Calculated properties

| crystal | space group | case | functional | cleavage energy [J/m^2] |
|---|---|---|---|---|
| Mo₅Se₇Te₃ | Cm | nanosheet, 1-layer | PET-OMAD-S+D3(BJ) (machine-learned potential) | 0.89 |
| MoS₄Zr | Cm | nanosheet, 1-layer | PBE+D3(BJ) | 0.52 |
| bismuth telluride (Bi₂Te₃) | R3̄m | nanosheet, 3 layers thick | PBE+D3(BJ) | 0.46 |
| indium phosphide (InP) | P4/nmm | nanosheet, 4 layers thick | PBE+D3(BJ) | 0.87 |
| tantalum diselenide (TaSe₂) | P6₃/mmc | nanosheet, 2 layers thick | PBE+D3(BJ) | 0.57 |
| bismoclite (bismuth oxychloride) | - | nanosheet, 1-layer | PBE+D3(BJ) | 0.42 |
| orthorhombic tin selenide | Pnma | nanosheet, 2 layers thick | rVV10 | 0.53 |
| 2H-SSeW | - | nanosheet, 3 layers thick | DFT-LDA | 0.26 |
| MoS₂Te₂W | Cm | nanosheet, 3 layers thick | PET-OMAD-S+D3(BJ) (machine-learned potential) | 0.89 |
| rhombohedral antimony telluride | R3̄m | nanosheet, 1-layer | PET-OMat-S+D3(BJ) (machine-learned potential) | 0.38 |
| MoReS₄ | C2/m | nanosheet, 1-layer | r2SCAN+D3(BJ) | 0.49 |
| black arsenic | - | nanosheet, 2 layers thick | rev-vdW-DF2 | 0.53 |